Calculated properties

* niobium trialuminide (NbAl3) (I4/mmm), Ni_Al, energetically preferred site among the inequivalent ones: optB86b-vdW on r²SCAN geometries (remark: not checked against measurements) solution energy (against bulk Ni and bulk Al) 0.36 eV
* Ga-La co-doped wurtzite AlN with 4.17% Ga and 4.17% La on the cation sites, σ = 0, Al44Ga2La2N48 SQS (one configuration), lowest path found for P reversal of 48 f.u., no constraint on the path: HSE06 on r²SCAN+rVV10 geometries calculated band gap (at the transition state) 4.26 eV
* substitutional Al on a Mo site at the tetragonal MoSi2(110)/β-Si3N4(0001) coincidence interface, Γ = 1/0.53 atoms/nm², 3:1 interface supercell, twisted by 29.9°, Si3N4 lattice strained 3.1% and 2.8%: DFT (PBEsol) (remark: the same calculation in r2SCAN missed its lab check; an idealized interface, with no sites tried inside the Si3N4; the fracture surfaces are metastable; holds only for this coverage, as the guest rebuilds the face; includes a transfer of charge that parted faces wouldn't have) Rice-Wang change in the work of separation per solute atom (negative if embrittling) (solute on the Si3N4 fracture surface) -1.16 eV
* alpha-Al2O3 (R-3c), Os on Al's site, charge +1, spin 1, about C1 symmetry, nucleus: O with 3 Al at 1.85 to 2.00 Å and 1 Os at 1.99 Å, 1.99 Å from the atom with the most spin: r²SCAN on HSE06 geometries (remark: not fully relaxed; the sign means little, as η is near 1) quadrupole coupling eQVzz/h of ¹⁷O 3.80 MHz
* Hf(OH)3-NHHf(OH)3 + HF2⁻ reaction in water (Hf–N cleavage, cluster model of an oxidized Hf nitride surface), 1 M etchant, 3 more waters treated explicitly, bond from the metal to the incoming group forms first: ωB97M-V/SMD//B3LYP-D4 (remark: this method missed its lab check; the change with temperature is unreliable; rough, as its top isn't a saddle; the metal has fewer neighbors than in many solids, so may react far more easily than its film; the metal may hold too few waters; ωB97M-V's barriers on metals are below measured ones; forms with a further bridge, which can be much lower, were left out) Gibbs energy barrier at 80 °C (largest rise from the reactants or any minimum reached first) 65.1 kJ/mol, log10 of the Eyring rate per bond in s⁻¹ (80 °C, 1 mol/L of etchant) 3.2
* an O vacancy with added NH near the interface of amorphous Al2O3 on amorphous InGaZnO4, 6.4 Å into the amorphous InGaZnO4 from interface 1: HSE06 hybrid DFT (remark: one site in one model; the passivant doesn't stay bonded at the defect; its depth differs with its charge; this method missed its lab check) isotropic N-14 hyperfine coupling of the atom with the most spin (charge state +5) 10.3 MHz
* Al7GaN8 (Cm), Ta_i, ordered phase of the alloy: DD-RSH-CAM (remark: a lower state may be missing; spin-orbit coupling matters here, and is left out; less sure for a partly filled d or f shell; an unsure finite-size correction; this method missed its lab check) transition level above valence band (+5/+3) 1.92 eV
* HN(CH3)2* → N(CH3)2* + H* on the Al-terminated Ni2Al3(10-11) surface: rev-vdW-DF2 (remark: this method missed its lab check) activation barrier from the adsorbed reactant 0.78 eV, energy of the transition state relative to the gas-phase reactant -0.55 eV
* Ti/W(110), single adatom at a close-packed step: transition-state theory on PBEsol with r²SCAN+rVV10's prefactor (remark: the same calculation in r2SCAN+rVV10 missed its lab check on barriers) rate per path of hopping along the step's foot (25 °C) 400 s⁻¹, rate per path of hopping along the step's foot (100 °C) 40000 s⁻¹, rate per path of hopping along the step's foot (250 °C) 7.4e+06 s⁻¹, rate per path of hopping along the step's foot (400 °C) 1.3e+08 s⁻¹
* amorphous In2O3, O atom (bonded to 3 In; 3.91 Å from the defect) at an O vacancy holding one H (charge +1; as H on metal; the missing O was bonded to 3 In; nearest metals In at 2.1 Å, In at 2.2 Å, In at 2.3 Å, In at 3.1 Å and In at 3.2 Å): r2SCAN meta-GGA (remark: not checked against measurements; a learned potential made the glass; without the cell's charged background, about 0.2 eV higher per unit of positive charge; with the core hole its sign may differ) initial-state O 1s binding-energy shift (relative to its element's mean in the defect-free film) 0.11 eV, initial-state O 1s binding-energy shift (relative to the same atom without the defect) 0.32 eV
* (0001)-oriented AlN with three-quarters of a monolayer of fluorine atoms, referenced to the topmost aluminum layer, surface F atom (bonded to Al, and to Si of the adsorbate; level with the adsorbate-free surface's top heavy atom) beside reacted SiH2Cl2 (split into ClH2Si (on Al and F) and Cl (on Al)), coverage 1.00 × 10¹⁴ cm⁻²: HSE06 ΔSCF on r²SCAN+rVV10 geometries (remark: its lab check passed, but had no case like this; the slab has an unscreened polarization field; the slab's own field lowers the top's lines by roughly 0.55 eV against the substrate's; other products may be lower) core-level F 1s binding energy (from the vacuum level of the adsorbate-free surface, calibrated to one measured line) 694.73 eV
* 4H-SiC(0001), with one OH on each top Si atom, band of the Mo-O stretch of O bonded to Mo (mixed with the bend of OH bonded to Si; one mode per cell) at the reacting site after the step O-H* + MoO2Cl2 → O-MoO2Cl* + HCl, 1.0 nm² cell: DFT (PBEsol) (remark: not checked against measurements; an idealized termination; the product may have lower forms) infrared intensity (per cell, field normal to the surface) 110 km/mol
* diamond cubic Si (Fd-3m), Se on Si's site next to interstitial F, charge 0, spin 1/2, about Cs symmetry, nucleus: Si with 4 Si at 2.36 Å, 4.46 Å from the atom with the most spin, mean of 6 alike: HSE06 hybrid DFT (remark: probably depends on the cell's size; sensitive to the k-mesh; the isotropic part lacks core polarization) principal ²⁹Si hyperfine value (smallest in size) -19.1 MHz, principal ²⁹Si hyperfine value (middle in size) -19.3 MHz, principal ²⁹Si hyperfine value (largest in size) -19.6 MHz
* InSb (F-43m) with Ga on 3.12% of the In sites (4.5×10²⁰ cm⁻³), periodic array of neutral dopants, at the undoped r2SCAN+rVV10 lattice, no spin-orbit coupling: TASK on r²SCAN geometries (remark: not checked against measurements) shift of the valence band edge on doping (aligned at the host's cores) -0.007 eV, spectral weight kept by the valence band edge 100 %, share of the valence band edge on Ga 0.4 %, shift of the conduction band edge on doping (aligned at the host's cores) -0.049 eV, spectral weight kept by the conduction band edge 99 %, share of the conduction band edge on Ga 2.8 %
* subsurface interstitial P under the Pd(111) surface, 1.7 P atoms/nm², most stable site 2.15 to 4.3 Å deep: rev-vdW-DF2 largest displacement of a host atom 0.37 Å, strain energy of the host lattice 1.49 eV
* monoclinic zirconium oxide, nearest-neighbor F_O–N_O pair, charge +1, spin 1/2, on the O site with 3 Zr at a mean 2.09 Å and the O site with 3 Zr at a mean 2.09 Å, about C1 symmetry, nucleus: Zr with 5 O at 2.05 to 2.22 Å, 1 N at 2.13 Å and 1 F at 2.35 Å, 2.13 Å from the atom with the most spin: HSE06 hybrid DFT (remark: this charge is never the stable one) net spin on the atom (in its Voronoi cell) -0.005 electrons, net s spin on the atom (in its PAW sphere) -0.003 electrons, net d spin on the atom (in its PAW sphere) -0.007 electrons, net f spin on the atom (in its PAW sphere) 0.001 electrons
* amorphous In-Ga oxide (In:Ga = 1:5), O atom (bonded to 3 Ga; 3.77 Å from the defect) at an O vacancy holding two H (charge +2; as one H on metal and a hydroxyl; the missing O was bonded to 3 Ga; nearest metals Ga at 1.9 Å, Ga at 1.9 Å, Ga at 3.1 Å, Ga at 3.8 Å and Ga at 3.9 Å): r2SCAN meta-GGA (remark: not checked against measurements; a learned potential made the glass; without the cell's charged background, about 0.2 eV higher per unit of positive charge; with the core hole its sign may differ) initial-state O 1s binding-energy shift (relative to its element's mean in the defect-free film) -0.10 eV, initial-state O 1s binding-energy shift (relative to the same atom without the defect) 0.27 eV
* a-InGaZnO (In:Ga:Zn = 1:4:1), Ga atom (neighbours O at 1.89, 1.93, 2.02 and 2.06 Å; H at 1.60 Å; nearest metal In at 3.05 Å; 1.6 Å from the defect) at an O vacancy holding one H (charge +1; as H on metal; the missing O was bonded to 2 Ga; nearest metals Ga at 1.8 Å, Ga at 2.4 Å, Zn at 2.7 Å, Ga at 2.9 Å and Zn at 3.0 Å): LAK ΔSCF on r²SCAN geometries (remark: not checked against measurements; a learned potential made the glass; without the cell's charged background, about 0.2 eV higher per unit of positive charge) core-level Ga 2p binding-energy shift (relative to its element's mean in the defect-free film) 0.01 eV
* H-Ge(100) surface (2×1, 1 H on each dimer atom), etch step (*Ge)2(*GeH)GeBr + HBr(g) → (*Ge)2GeBr2 + *GeH2 (HBr breaking the Ge-Ge dimer bond), periodic slab with a lateral area of 1.28 nm²: r²SCAN+rVV10 Ge-Br distance at the transition state (a bond that the reaction forms) 3.41 Å, Ge-H distance at the transition state (a bond that the reaction forms) 1.81 Å, Br-H distance at the transition state (a bond that the reaction breaks) 2.06 Å, Ge-Ge distance at the transition state (a bond that the reaction breaks) 3.11 Å, lower bound on the transition state's imaginary frequency 583 cm-1
* amorphous In-Zn oxide (In:Zn = 5:1), In atom (bonded to 5 O; 3.44 Å from the defect) at interstitial H (charge -1; as H on metal; nearest metals Zn at 1.7 Å, In at 2.0 Å, Zn at 2.5 Å, Zn at 3.2 Å and In at 3.3 Å): r2SCAN meta-GGA (remark: not checked against measurements; a learned potential made the glass; usually not the lowest form at this charge; without the cell's charged background, about 0.2 eV higher per unit of positive charge; with the core hole its sign may differ) initial-state In 1s binding-energy shift (relative to its element's mean in the defect-free film) -0.16 eV, initial-state In 1s binding-energy shift (relative to the same atom without the defect) 0.08 eV
* zinc-blende gallium(III) arsenide, Mo_i, lowest formation energy configuration for each q: HSE06 hybrid DFT change in formation energy at a hydrostatic volume change of -1.5% (charge 0) 44 meV, change in formation energy at a hydrostatic volume change of +1.5% (charge 0) -40 meV, change in formation energy at -2% biaxial strain in the (001) plane in the most favourable orientation (charge 0) 74 meV, change in formation energy at +2% biaxial strain in the (001) plane in the most favourable orientation (charge 0) -54 meV, change in formation energy at -1% strain under uniaxial stress along [110] in the most favourable orientation (charge 0) 14 meV, change in formation energy at +1% strain under uniaxial stress along [110] in the most favourable orientation (charge 0) -17 meV
* a-SiO2 surface, F surface density 4.1 nm⁻², etch step (*O)2SiF2 + Cl2(g) → (*O)SiClF2 + *OCl (Cl2 breaking the Si-O back bond; once the site has reacted with 1 HF), one Si at the site coordinated before the step to F at 1.56 and 1.57 Å and O at 1.60 and 1.60 Å, 1.45 nm² simulation cell: transition-state theory on HSE06-D3(BJ)//r²SCAN+rVV10 (remark: r2SCAN+rVV10 missed its lab check on barriers; a lower path may exist; one patch of a glass that a learned potential made; one site of one small amorphous model; the surface is metastable, as it has a lower form) log10 of the rate of crossing the barrier in s⁻¹ (from the gas at 1 Torr, per free site, 25 °C) -54.8, log10 of the rate of crossing the barrier in s⁻¹ (from the gas at 1 Torr, per free site, 250 °C) -30.7, log10 of the rate of crossing the barrier in s⁻¹ (from the gas at 1 Torr, per free site, 600 °C) -17.8, log10 of the rate constant of crossing the barrier in s⁻¹ (from the adsorbed state, 25 °C) -49.4, log10 of the rate constant of crossing the barrier in s⁻¹ (from the adsorbed state, 250 °C) -23.5, log10 of the rate constant of crossing the barrier in s⁻¹ (from the adsorbed state, 600 °C) -9.7
* gaseous Cu(acac)(C2H4), name: (acetylacetonato)(ethylene)copper: G0W0@ωB97X-D3(BJ)//ωB97X-D3(BJ) (remark: not checked against measurements) binding energy of occupied level 25 (counted from the highest, with levels of like energy grouped) 24.3 eV, binding energy of occupied level 26 (counted from the highest, with levels of like energy grouped) 24.9 eV, binding energy of occupied level 27 (counted from the highest, with levels of like energy grouped) 31.0 eV
* a-InGaZnO (In:Ga:Zn = 3:1:1), In atom (bonded to 5 O; to 6 O without the defect; 2.60 Å from the defect) at an O vacancy holding one H (charge +1; as H on metal; the missing O was bonded to 2 In and 1 Ga; nearest metals Ga at 1.8 Å, In at 2.1 Å, In at 2.6 Å, In at 3.2 Å and In at 3.7 Å): r2SCAN meta-GGA (remark: such values missed their lab check, which had only other elements; a learned potential made the glass) quadrupole coupling C_Q of ¹¹⁵In 250 MHz, field-gradient asymmetry η 0.31
* Nb at the Σ11 (113)[1-10] symmetric tilt grain boundary in fcc Rh, one solute atom per 0.84 nm²: r2SCAN meta-GGA (remark: only its sign was checked against measurements) Rice-Wang change in the work of separation per solute atom (negative if embrittling) (solute at its most stable site on either fracture surface) -0.02 eV, change in the work of separation per area (solute at its most stable site on either fracture surface) 0.00 J/m²
* a-InGaZnO (In:Ga:Zn = 5:1:6), O atom (bonded to 2 In and 2 Zn; 3.74 Å from the defect) at an O vacancy with one H 3.3 Å away (charge -1; as H on metal; the missing O was bonded to 2 In and 2 Zn; the metals nearest to the vacant site are In at 1.6 Å, Zn at 1.8 Å, Zn at 2.0 Å, Zn at 2.3 Å and Zn at 3.6 Å): r2SCAN meta-GGA (remark: such values missed their lab check; a learned potential made the glass; it may ionize in a larger cell; metals trap two of the electrons, and in HSE06 such forms are almost never as stable as charge +1) quadrupole coupling C_Q of ¹⁷O 3.02 MHz, field-gradient asymmetry η 0.16
* amorphous In-Zn oxide (In:Zn = 2:1), H atom (neighbours Zn at 1.77 Å (which has 4 O), In at 2.02 Å (5 O), In at 2.14 Å (4 O); nearest O at 2.35 and 2.55 Å) at an O vacancy with one H 3.1 Å away (charge 0; as H on metal; the missing O was bonded to 3 In and 1 Zn; the metals nearest to the vacant site are In at 1.8 Å, In at 2.2 Å, In at 2.2 Å, In at 3.4 Å and In at 3.5 Å): r2SCAN meta-GGA (remark: not checked against measurements; a learned potential made the glass; the structure isn't a minimum in HSE06; this form is never the stable one in HSE06) isotropic ¹H hyperfine coupling 123 MHz, principal ¹H hyperfine value (smallest in size) 121 MHz, principal ¹H hyperfine value (middle in size) 123 MHz, principal ¹H hyperfine value (largest in size) 126 MHz
* InGaZnO4 in the amorphous state, O atom (bonded to 1 In, 2 Ga and 1 Zn; 3.19 Å from the defect) at an O vacancy with one H 2.6 Å away (charge -1; as H on metal; the missing O was bonded to 1 In, 1 Ga and 1 Zn; the metals nearest to the vacant site are In at 1.5 Å, Ga at 1.6 Å, Ga at 2.6 Å, Ga at 3.5 Å and Ga at 3.6 Å): LAK on r²SCAN geometries (remark: such values missed their lab check; a learned potential made the glass; the structure isn't a minimum in HSE06; metals trap two of the electrons, and in HSE06 such forms are almost never as stable as charge +1) quadrupole coupling C_Q of ¹⁷O -1.89 MHz
* Ta(CH3O)(NH2)* + H* → Ta(NH2)* + CH3OH* on the N-terminated ε-TaN(10-11) surface: RPBE//rev-vdW-DF2 (remark: this method puts whole depositions too far uphill) reaction energy (each species adsorbed separately) 2.13 eV
* the reaction ZrI4* + SiI3* → ZrI3* + SiI4* on Si-terminated ZrSi2(021) (axes c < a < b): harmonic transition-state theory on optB88-vdW//rev-vdW-DF2 (remark: the same calculation in rev-vdW-DF2 missed its lab check on barriers; a lower path, on which other bonds change too, may exist; the barrier may be far too high, as the top wasn't joined to the reactant; no saddle, as the path falls straight to the products; further bonds break past the saddle) log10 of the forward rate constant in s⁻¹ (200 °C, per site at unit coverages) 7.7, log10 of the forward rate constant in s⁻¹ (300 °C, per site at unit coverages) 8.6, log10 of the forward rate constant in s⁻¹ (400 °C, per site at unit coverages) 9.2, log10 of the backward rate constant in s⁻¹ (300 °C, per site at unit coverages) 11.9
* fluorine ingress at the (100) face of copper, 1.7 F·nm⁻², most stable surface site → most stable 2.15–4.3 Å subsurface site: rev-vdW-DF2 + harmonic transition-state theory (remark: not checked against measurements; has an imaginary mode, so a lower structure may lie near; a lower route may have been missed; the saddle leads to a state with a displaced host atom) log10 of the rate constant in s⁻¹ (200 °C) -20.8, log10 of the rate constant in s⁻¹ (300 °C) -15.0, log10 of the rate constant in s⁻¹ (400 °C) -11.0
* niobium mononitride (NbN) (Fm-3m), constant hydrostatic P = 8 GPa, tension ∥ [111], other σ_ij relaxed, σ and ε referenced to the state under P alone: r2SCAN meta-GGA (remark: in r2SCAN the structure is unstable, or nearly so, even before it's strained) true tensile stress (at 40% tensile strain) 101.2 GPa, true tensile stress (at 42.5% tensile strain) 105.4 GPa, true tensile stress (at 45% tensile strain) 108.3 GPa, true tensile stress (at 47.5% tensile strain) 110.1 GPa, true tensile stress (at 50% tensile strain) 111.1 GPa, true tensile stress (at 52.5% tensile strain) 111.5 GPa